Task: estimate the r2SCAN+rVV10 result for CaYAgSe3 [P21/m].
Answer: bulk modulus B 53 GPa

Task: estimate the r2SCAN+U result for KLiNpBr5 [C2/c, no. 15].
Answer: energy above the ground-state hull 45 meV/atom and density 3.96 g/cm^3

Task: estimate the r2SCAN meta-GGA result for PtAl3 [Cmcm].
Answer: imaginary part of the interband dielectric function at 0.5 eV 29, imaginary part of the interband dielectric function at 0.75 eV 34, imaginary part of the interband dielectric function at 1 eV 26, imaginary part of the interband dielectric function at 1.25 eV 30, imaginary part of the interband dielectric function at 1.5 eV 35 and imaginary part of the interband dielectric function at 2 eV 23

Task: estimate the r2SCAN meta-GGA result for Ni5Al3Ge2 [Cmcm, no. 63].
Answer: average volume per atom 12.7 Å3/atom